Computed values

We ran DFT-r2SCAN on KCaBiF6 (P-6) and found that its E(VB) − E(VB−1) is 0.98 eV. We ran r2SCAN+rVV10 on triclinic C18H10ClN3O3 (P-1) and found that its E(VB) − E(VB−1) is 0.22 eV. When tetragonal Rb2Ca2BiP (P4mm) is calculated with r2SCAN+rVV10, the E(VB) − E(VB−1) is 0.00 eV. When Rb2LiGaF6 (R-3m) is calculated with DFT-r2SCAN, the E(VB) − E(VB−1) is 0.02 eV.